When a neutral vacancy on the tungsten sublattice (VW) (site 1 of 2) in W₂Mo₃AlN₆ (tungsten molybdenum aluminum nitride) [#156] (relative to the pure elements, supercell of 48 atoms) is calculated with PBEsol, the defect formation energy is 1.16 eV. When a neutral vacancy on the iridium sublattice (VIr) in ScIrBi intermetallic [#216] (relative to the pure elements, supercell of 24 atoms) is calculated with MS0 (remark: doubtful: it includes the strain energy of another functional's geometry), the defect formation energy is 0.94 eV. When neutral aluminum on the arsenic site (AlAs) (site 3 of 3) in InAl₅As₆ (indium aluminum arsenide) [#1] (relative to the pure elements, supercell of 36 atoms) is calculated with HSE06 (remark: doubtful: it includes the strain energy of another functional's geometry), the defect formation energy is 3.93 eV. When a neutral vacancy on the oxygen sublattice (VO) (site 1 of 4) in Cu₂ZnO₄ (copper zinc oxide) [#160] (relative to the pure elements, supercell of 28 atoms) is calculated with HSE06 (remark: doubtful: it includes the strain energy of another functional's geometry), the defect formation energy is -1.89 eV. We ran GAM on a neutral vacancy on the phosphorus sublattice (VP) (3-fold site) in La₂Ni₃P₄ (lanthanum nickel phosphide) [#115] (relative to the pure elements, supercell of 36 atoms) (remark: doubtful: it includes the strain energy of another functional's geometry) and found that its defect formation energy is 1.16 eV. When a neutral vacancy on the tungsten sublattice (VW) in Nb₆WZn intermetallic [#139] (relative to the pure elements, supercell of 32 atoms) is calculated with r2SCAN, the defect formation energy is 2.19 eV. When a neutral krypton interstitial defect (Krᵢ) in MnO₆SrTe [#149] (relative to the pure elements, supercell of 27 atoms) is calculated with HSE06, the defect formation energy is 4.97 eV. When a neutral vacancy on the gold sublattice (VAu) (site 3 of 5) in Ca₄Au₅Si₃ (calcium gold silicide) [#8] (relative to the pure elements, supercell of 36 atoms) is calculated with SevenNet-l3i5 (machine-learned potential), the defect formation energy is 1.14 eV. We ran r2SCAN on a neutral vacancy on the copper sublattice (VCu) in MgZr₄Cu intermetallic [#123] (relative to the pure elements, supercell of 24 atoms) and found that its defect formation energy is 1.05 eV. We ran PBEsol+D3 on a neutral native germanium interstitial (Geᵢ) in As₂BaGeO₈ [#12] (relative to the pure elements, supercell of 36 atoms) (remark: doubtful: it includes the strain energy of another functional's geometry) and found that its defect formation energy is 0.33 eV. We ran MACE-MPA-0 (machine-learned potential) on a neutral vacancy on the platinum sublattice (VPt) (site 1 of 4) in Ca₂Pt₇GaP₃ (calcium platinum gallium phosphide) [#119] (relative to the pure elements, supercell of 26 atoms) and found that its defect formation energy is 1.18 eV. When a neutral Sb vacancy (site 1 of 4) in In4GaPSb4 [Cm] (30-atom cell, from the pure elements) is calculated with PBEsol, the defect formation energy is 2.23 eV. We ran r2SCAN on a neutral carbon interstitial defect (Cᵢ) in Y₆Rh₅Ga intermetallic [#12] (relative to the pure elements, supercell of 24 atoms) and found that its defect formation energy is 0.66 eV. When a neutral vacancy on the nickel sublattice (VNi) in Y₂Ni₃Cu intermetallic [#194] (relative to the pure elements, supercell of 36 atoms) is calculated with r²SCAN+rVV10 (remark: doubtful: it includes the strain energy of another functional's geometry), the defect formation energy is 2.14 eV. When a neutral vacancy on the tellurium sublattice (VTe) (site 1 of 3) in a sheet of Sb₄Se₃Te₃ (relative to the pure elements, supercell of 20 atoms) is calculated with MACE-MPA-0 (machine-learned potential), the defect formation energy is 1.07 eV. We ran r²SCAN+rVV10 on neutral silicon on the nickel site (SiNi) in Ca₃Ni₄Si₄ (calcium nickel silicide) [#217] (relative to the pure elements, supercell of 33 atoms) and found that its defect formation energy is 1.08 eV.